amorphous mixed oxide of indium, gallium and zinc in the atomic proportions 4:1:1, In atom (neighbours O at 2.13, 2.15, 2.16, 2.16 and 2.22 Å; H at 2.01 Å; nearest metal In at 3.19 Å; 2.01 Å from the defect) at an O vacancy holding one H (charge -1; as H on metal; the missing O was bonded to 3 In; nearest metals In at 2.0 Å, In at 2.1 Å, In at 2.3 Å, In at 3.1 Å and In at 3.3 Å)
functional: LAK on r2SCAN geometries
remark: such values missed their lab check, which had only other elements; a learned potential made the glass; metals trap two of the electrons, and in HSE06 such forms are almost never as stable as charge +1; includes a lasting rearrangement of the glass
¹¹⁵In nuclear quadrupole coupling constant (C_Q): -88 MHz
asymmetry parameter η of the electric field gradient tensor: 0.62

Ru(cymene)(chd) adsorbed on Ru(0001) precovered with 7.5 O per nm², 1.59 nm² cell, chd: 1,3-cyclohexadiene, cymene: p-cymene
functional: optB88-vdW//rev-vdW-DF2
remark: the same calculation in rev-vdW-DF2 missed its lab check on clean surfaces; includes a transfer of charge that depends on the cell, and is probably overstated
adsorbate binding energy (negative = attractive): -1.56 eV